Calculated properties

At the SevenNet-0 (machine-learned potential) level, delta-Al3Ni2 (+2% uniaxial strain parallel to [0001]) shows an elastic strain energy of 2.949 meV atom⁻¹ and a uniaxial stress (tension positive) of 3.272 GPa.
At the PET-OMat-S (machine-learned potential) level, Li2CuSb [F-43m] (+2% uniaxial strain along [111], other dimensions held) shows an elastic strain energy of 2.288 meV atom⁻¹ and a uniaxial stress (tension positive) of 2.208 GPa.